Relaxed structures from a DFT study of gaseous NbCl5(SMe2); name: pentachloro(dimethyl sulfide)niobium

They can include metastable forms and fragments. An ion may have rearranged or come apart. Learned potentials proposed many of the starting structures.

The neutral form of NbCl5(SMe2) (2 C, 5 Cl, 6 H, 1 Nb and 1 S atoms, singlet), relaxed in ωB97X-D3(BJ):
15
pbc="F F F"
Nb 0.455 0.486 1.883
Cl 2.532 -0.344 1.284
Cl -0.453 -1.634 1.559
Cl -1.682 1.376 1.855
Cl 0.69 0.318 4.117
Cl 1.281 2.614 1.583
C -1.56 0.216 -1.182
S 0.146 0.617 -0.801
C 0.947 -0.819 -1.518
H -1.869 -0.693 -0.65
H -2.181 1.062 -0.866
H -1.647 0.082 -2.269
H 0.644 -1.731 -0.987
H 2.029 -0.677 -1.428
H 0.668 -0.873 -2.579

The cation of NbCl5(SMe2) (2 C, 5 Cl, 6 H, 1 Nb and 1 S atoms, charge +1, doublet), relaxed in ωB97X-D3(BJ):
15
pbc="F F F"
Nb -0.341 -0.565 2.872
Cl 1.23 -1.98 2.141
Cl -1.047 -1.928 4.498
Cl -2.318 -0.576 1.81
Cl 0.205 1.091 4.25
Cl 0.415 0.957 1.073
C -1.112 0.769 -1.834
S -0.077 -0.503 -1.145
C 1.518 -0.122 -1.834
H -1.208 0.586 -2.916
H -2.096 0.69 -1.352
H -0.669 1.756 -1.649
H 1.483 -0.325 -2.915
H 2.251 -0.782 -1.352
H 1.767 0.932 -1.648

The anion of NbCl5(SMe2) (2 C, 5 Cl, 6 H, 1 Nb and 1 S atoms, charge -1, doublet), relaxed in ωB97X-D3(BJ):
15
pbc="F F F"
Nb 0.089 0.038 1.929
Cl 2.302 -0.919 1.73
Cl -0.823 -1.917 0.918
Cl -2.102 1.063 1.901
Cl -0.139 -0.673 4.151
Cl 1.057 2.154 2.264
C -1.295 0.587 -1.379
S 0.316 0.786 -0.62
C 1.22 -0.507 -1.471
H -1.666 -0.432 -1.203
H -1.969 1.298 -0.886
H -1.223 0.805 -2.455
H 0.747 -1.48 -1.279
H 2.233 -0.518 -1.051
H 1.251 -0.285 -2.548

The neutral form of NbCl4(SMe2) (2 C, 4 Cl, 6 H, 1 Nb and 1 S atoms, doublet), relaxed in ωB97X-D3(BJ):
14
pbc="F F F"
Nb 0.235 0.878 1.814
Cl 2.111 -0.365 2.268
Cl -1.827 -0.087 1.521
Cl 0.736 2.9 0.849
Cl -0.196 1.626 3.952
C -0.595 0.648 -1.664
S 0.721 0.026 -0.62
C 0.38 -1.733 -0.632
H -0.523 1.744 -1.648
H -0.452 0.285 -2.69
H -1.573 0.336 -1.273
H 1.093 -2.2 0.06
H 0.536 -2.13 -1.644
H -0.647 -1.925 -0.292

The cation of NbCl4(SMe2) (2 C, 4 Cl, 6 H, 1 Nb and 1 S atoms, charge +1, singlet), relaxed in ωB97X-D3(BJ):
14
pbc="F F F"
Nb 0.237 0.89 1.85
Cl 1.941 -0.473 2.277
Cl -1.765 -0.038 1.569
Cl 0.6 2.848 0.862
Cl -0.082 1.642 3.922
C -0.587 0.663 -1.661
S 0.721 0.04 -0.602
C 0.395 -1.724 -0.635
H -0.509 1.758 -1.682
H -0.421 0.272 -2.673
H -1.573 0.355 -1.286
H 1.13 -2.214 0.018
H 0.539 -2.078 -1.665
H -0.626 -1.941 -0.294

The anion of NbCl4(SMe2) (2 C, 4 Cl, 6 H, 1 Nb and 1 S atoms, charge -1, triplet), relaxed in ωB97X-D3(BJ):
14
pbc="F F F"
Nb 0.111 1.327 1.524
Cl -1.761 -0.169 1.65
Cl -0.068 3.141 -0.032
Cl 2.247 0.441 2.155
Cl -0.359 2.561 3.542
C -0.766 0.088 -1.704
S 0.711 0.049 -0.687
C 0.749 -1.693 -0.26
H -0.936 1.141 -1.961
H -0.616 -0.504 -2.619
H -1.623 -0.287 -1.127
H 1.582 -1.819 0.444
H 0.92 -2.303 -1.16
H -0.19 -1.973 0.236
